DFT results

According to r²SCAN+rVV10, o-ZrO$_2$ (Pca2₁, polar) ((001) film at +1% biaxial strain, single domain, axis 1 the long one and 3 along the polarization as counted from fluorite) has a clamped-ion e33 of 0.64 C/m², an internal-relaxation part of the piezoelectric stress coefficient e33 of -2.62 C/m² and a C33 (clamped-ion) of 415 GPa.

According to r²SCAN+rVV10, w-ZnO:Mg with Mg at 25% of cation sites (stress-free, one quasi-random Zn36Mg12O48 cell, single domain) has a clamped-ion e33 of -0.54 C/m², an internal-relaxation part of the piezoelectric stress coefficient e33 of 1.95 C/m² and a C33 (clamped-ion) of 299 GPa.

According to r²SCAN+rVV10, polar orthorhombic (Pca21) Hf$_{0.5}$Zr$_{0.5}$O$_2$ with N on 3.12% of the anion sites and compensating vacancies on 1.56% of the O sites ((001) film at +2% biaxial strain, one quasi-random Hf16Zr16O61N2 cell, single domain, axis 1 the long one and 3 along the polarization as counted from fluorite) has a clamped-ion e33 of 0.56 C/m², an internal-relaxation part of the piezoelectric stress coefficient e33 of -2.33 C/m² and a C33 (clamped-ion) of 421 GPa.

At the r²SCAN+rVV10 level, wurtzite AlN with Si on 18.8% of the cation sites and compensating vacancies on 6.25% of the cation sites (stress-free, one quasi-random Al36Si9N48 cell, single domain) shows a clamped-ion e33 of -0.43 C/m², an internal-relaxation part of the piezoelectric stress coefficient e33 of 1.94 C/m² and a C33 (clamped-ion) of 495 GPa.

At the r²SCAN+rVV10 level, wurtzite GaN with Sc on 8.33% of the cation sites ((0001) film at -2% biaxial strain, one quasi-random Ga44Sc4N48 cell, single domain) shows a clamped-ion e33 of -0.97 C/m², an internal-relaxation part of the piezoelectric stress coefficient e33 of 1.63 C/m² and a C33 (clamped-ion) of 470 GPa.

At the r²SCAN+rVV10 level, polar o-phase (Pca21) Hf$_{0.25}$Zr$_{0.75}$O$_2$ containing uncompensated O vacancies at a site concentration of 3.12% (stress-free, one quasi-random Zr24Hf8O62 cell, single domain, axis 1 the long one and 3 along the polarization as counted from fluorite) shows a clamped-ion e33 of 0.66 C/m², an internal-relaxation part of the piezoelectric stress coefficient e33 of -2.60 C/m² and a C33 (clamped-ion) of 412 GPa.

According to r²SCAN+rVV10, wurtzite AlN with Mg on 25% of the cation sites and Ta on 12.5% of the cation sites (stress-free, one quasi-random Al30Mg12Ta6N48 cell, single domain) has a clamped-ion e33 of -0.46 C/m², an internal-relaxation part of the piezoelectric stress coefficient e33 of 2.51 C/m² and a C33 (clamped-ion) of 403 GPa.

At the r²SCAN+rVV10 level, polar orthorhombic (Pca21) HfO2 with Sr on 3.12% of the cation sites and compensating vacancies on 1.56% of the O sites ((001) film at -1% biaxial strain, one quasi-random Hf31SrO63 cell, single domain, axis 1 the long one and 3 along the polarization as counted from fluorite) shows a clamped-ion e33 of 0.60 C/m², an internal-relaxation part of the piezoelectric stress coefficient e33 of -1.73 C/m² and a C33 (clamped-ion) of 450 GPa.

According to r²SCAN+rVV10, Li/P co-substituted wurtzite AlN with cation-site fractions of 12.5% Li and 12.5% P (stress-free, one quasi-random Al36Li6P6N48 cell, single domain) has a clamped-ion e33 of -0.33 C/m², an internal-relaxation part of the piezoelectric stress coefficient e33 of 1.89 C/m² and a C33 (clamped-ion) of 460 GPa.

At the r²SCAN+rVV10 level, Mg/Zr co-substituted wurtzite AlN with cation-site fractions of 16.7% Mg and 16.7% Zr (stress-free, one quasi-random Al32Mg8Zr8N48 cell, single domain) shows a clamped-ion e33 of -0.48 C/m², an internal-relaxation part of the piezoelectric stress coefficient e33 of 2.84 C/m² and a C33 (clamped-ion) of 388 GPa.

At the r²SCAN+rVV10 level, Be/Ge co-substituted wurtzite AlN with cation-site fractions of 25% Be and 25% Ge (stress-free, one quasi-random Al24Be12Ge12N48 cell, single domain) shows a clamped-ion e33 of -0.59 C/m², an internal-relaxation part of the piezoelectric stress coefficient e33 of 1.55 C/m² and a C33 (clamped-ion) of 504 GPa.

According to r²SCAN+rVV10, w-Al$_{0.75}$Sc$_{0.25}$N:La with La at 2.08% of cation sites (stress-free, one quasi-random Al35Sc12LaN48 cell, single domain) has a clamped-ion e33 of -0.52 C/m², an internal-relaxation part of the piezoelectric stress coefficient e33 of 2.74 C/m² and a C33 (clamped-ion) of 383 GPa.

According to r²SCAN+rVV10, polar orthorhombic (Pca21) ZrO2 with La on 6.25% of the cation sites and F on 3.12% of the anion sites (stress-free, one quasi-random Zr30La2O62F2 cell, single domain, axis 1 the long one and 3 along the polarization as counted from fluorite) has a clamped-ion e33 of 0.61 C/m², an internal-relaxation part of the piezoelectric stress coefficient e33 of -2.31 C/m² and a C33 (clamped-ion) of 412 GPa.

At the r²SCAN+rVV10 level, wurtzite AlN with Zn on 12.5% of the cation sites and compensating vacancies on 4.17% of the N sites (stress-free, one quasi-random Al42Zn6N46 cell, single domain) shows a clamped-ion e33 of -0.41 C/m², an internal-relaxation part of the piezoelectric stress coefficient e33 of 1.86 C/m² and a C33 (clamped-ion) of 435 GPa.

According to r²SCAN+rVV10, w-AlN:Sc with Sc at 50% of cation sites ((0001) film at +2% biaxial strain, one quasi-random Al24Sc24N48 cell, single domain) has a clamped-ion e33 of -0.12 C/m², an internal-relaxation part of the piezoelectric stress coefficient e33 of 5.14 C/m² and a C33 (clamped-ion) of 315 GPa.

According to r²SCAN+rVV10, wurtzite-type GaN with Sc substituting 50% of the cations in c-axis-oriented columns (stress-free, Ga24Sc24N48 cell, single domain) has a clamped-ion e33 of -0.78 C/m², an internal-relaxation part of the piezoelectric stress coefficient e33 of 3.14 C/m² and a C33 (clamped-ion) of 315 GPa.

At the r²SCAN+rVV10 level, Be/Sn co-substituted wurtzite AlN with cation-site fractions of 12.5% Be and 12.5% Sn (stress-free, one quasi-random Al36Be6Sn6N48 cell, single domain) shows a clamped-ion e33 of -0.46 C/m², an internal-relaxation part of the piezoelectric stress coefficient e33 of 2.01 C/m² and a C33 (clamped-ion) of 460 GPa.

According to r²SCAN+rVV10, polar orthorhombic ZrO$_2$ (space group 29) with cation-site Mn at 3.12% and compensating O vacancies on 1.56% of the O sublattice (stress-free, one quasi-random Zr31MnO63 cell, single domain, axis 1 the long one and 3 along the polarization as counted from fluorite) has a clamped-ion e33 of 0.63 C/m², an internal-relaxation part of the piezoelectric stress coefficient e33 of -2.10 C/m² and a C33 (clamped-ion) of 415 GPa.

At the r²SCAN+rVV10 level, w-Al$_{0.75}$Sc$_{0.25}$N:Y with Y at 8.33% of cation sites (stress-free, one quasi-random Al32Sc12Y4N48 cell, single domain) shows a clamped-ion e33 of -0.50 C/m², an internal-relaxation part of the piezoelectric stress coefficient e33 of 2.88 C/m² and a C33 (clamped-ion) of 365 GPa.

According to r²SCAN+rVV10, tin-doped ZrO$_2$ in the polar Pca2_1 phase, Sn on 18.8% of cation sites (stress-free, one quasi-random Zr26Sn6O64 cell, single domain, axis 1 the long one and 3 along the polarization as counted from fluorite) has a clamped-ion e33 of 0.57 C/m², an internal-relaxation part of the piezoelectric stress coefficient e33 of -3.40 C/m² and a C33 (clamped-ion) of 424 GPa.

According to r²SCAN+rVV10, Mg/Si co-substituted wurtzite Al$_{0.75}$Sc$_{0.25}$N with cation-site fractions of 8.33% Mg and 8.33% Si (stress-free, one quasi-random Al28Sc12Si4Mg4N48 cell, single domain) has a clamped-ion e33 of -0.49 C/m², an internal-relaxation part of the piezoelectric stress coefficient e33 of 2.75 C/m² and a C33 (clamped-ion) of 388 GPa.

According to r²SCAN+rVV10, gadolinium- and scandium-doped Pca2_1 HfO$_2$ with the two dopants on 6.25% and 6.25% of the cation sites respectively and 3.12% of the O sites vacant for charge compensation (stress-free, one quasi-random Hf28Gd2Sc2O62 cell, single domain, axis 1 the long one and 3 along the polarization as counted from fluorite) has a clamped-ion e33 of 0.53 C/m², an internal-relaxation part of the piezoelectric stress coefficient e33 of -1.69 C/m² and a C33 (clamped-ion) of 437 GPa.

According to r²SCAN+rVV10, lanthanum-doped wurtzite ZnO (8.33% of the cation sites) with 4.17% compensating cation vacancies (stress-free, one quasi-random Zn42La4O48 cell, single domain) has a clamped-ion e33 of -0.68 C/m², an internal-relaxation part of the piezoelectric stress coefficient e33 of 2.02 C/m² and a C33 (clamped-ion) of 298 GPa.

At the r²SCAN+rVV10 level, polar orthorhombic Hf$_{0.5}$Zr$_{0.5}$O$_2$ (space group 29) with cation-site La at 6.25% and compensating O vacancies on 1.56% of the O sublattice ((111) film at +1% biaxial strain, one quasi-random Hf15Zr15La2O63 cell, single domain, axis 1 the long one and 3 along the polarization as counted from fluorite) shows a clamped-ion e33 of 0.59 C/m², an internal-relaxation part of the piezoelectric stress coefficient e33 of -1.99 C/m² and a C33 (clamped-ion) of 411 GPa.

At the r²SCAN+rVV10 level, wurtzite GaN with La on 16.7% of the cation sites ((0001) film at 0% biaxial strain, one quasi-random Ga40La8N48 cell, single domain) shows a clamped-ion e33 of -0.98 C/m², an internal-relaxation part of the piezoelectric stress coefficient e33 of 1.89 C/m² and a C33 (clamped-ion) of 371 GPa.

According to r²SCAN+rVV10, polar orthorhombic HfO$_2$ (space group 29) with cation-site Tm at 12.5% and compensating O vacancies on 3.12% of the O sublattice (stress-free, one quasi-random Hf28Tm4O62 cell, single domain, axis 1 the long one and 3 along the polarization as counted from fluorite) has a clamped-ion e33 of 0.50 C/m², an internal-relaxation part of the piezoelectric stress coefficient e33 of -1.18 C/m² and a C33 (clamped-ion) of 437 GPa.

At the r²SCAN+rVV10 level, polar orthorhombic (Pca21) ZrO2 with La on 3.12% of the cation sites and Cl on 1.56% of the anion sites (stress-free, one quasi-random Zr31LaO63Cl cell, single domain, axis 1 the long one and 3 along the polarization as counted from fluorite) shows a clamped-ion e33 of 0.63 C/m², an internal-relaxation part of the piezoelectric stress coefficient e33 of -2.27 C/m² and a C33 (clamped-ion) of 409 GPa.

At the r²SCAN+rVV10 level, polar orthorhombic (Pca21) Hf0.5Zr0.5O2 with Al on 12.5% of the cation sites and F on 6.25% of the anion sites (stress-free, one quasi-random Hf14Zr14Al4O60F4 cell, single domain, axis 1 the long one and 3 along the polarization as counted from fluorite) (remark: a more distorted form of the stress-free polar phase is lower) shows a clamped-ion e33 of 0.47 C/m², an internal-relaxation part of the piezoelectric stress coefficient e33 of -2.19 C/m² and a C33 (clamped-ion) of 440 GPa.

According to r²SCAN+rVV10, wurtzite AlN with Zn on 6.25% of the cation sites and compensating vacancies on 2.08% of the N sites (stress-free, one quasi-random Al45Zn3N47 cell, single domain) has a clamped-ion e33 of -0.41 C/m², an internal-relaxation part of the piezoelectric stress coefficient e33 of 1.97 C/m² and a C33 (clamped-ion) of 452 GPa.

At the r²SCAN+rVV10 level, polar orthorhombic (Pca21) ZrO2 with Ta on 12.5% of the cation sites and N on 6.25% of the anion sites (stress-free, one quasi-random Zr28Ta4O60N4 cell, single domain, axis 1 the long one and 3 along the polarization as counted from fluorite) shows a clamped-ion e33 of 0.65 C/m², an internal-relaxation part of the piezoelectric stress coefficient e33 of -2.13 C/m² and a C33 (clamped-ion) of 440 GPa.

According to r²SCAN+rVV10, wurtzite GaN with Ca on 16.7% of the cation sites and Si on 16.7% of the cation sites ((0001) film at +2% biaxial strain, one quasi-random Ga32Ca8Si8N48 cell, single domain) has a clamped-ion e33 of -0.66 C/m², an internal-relaxation part of the piezoelectric stress coefficient e33 of 1.76 C/m² and a C33 (clamped-ion) of 390 GPa.

At the r²SCAN+rVV10 level, Zn/Sn co-substituted wurtzite AlN with cation-site fractions of 25% Zn and 25% Sn (stress-free, one quasi-random Al24Zn12Sn12N48 cell, single domain) shows a clamped-ion e33 of -0.63 C/m², an internal-relaxation part of the piezoelectric stress coefficient e33 of 1.99 C/m² and a C33 (clamped-ion) of 419 GPa.